First-principles data

[r2SCAN] AlGaNiRu [F-43m, #216]: volume = 13 Å^3/atom